- bare Ru(0001), surface Ru atom (bonded to 9 Ru, and to Se of the adsorbate; level with the adsorbate-free surface's top heavy atom) beside intact adsorbed H2Se, coverage 0.99 per nm²: r2SCAN+rVV10 (remark: at best metastable, as a reacted form is lower) d_min(Ru–Ru) 2.62 Å, length of the longest ruthenium–ruthenium bond 2.73 Å, Ru–Se bond length to the adsorbate 2.49 Å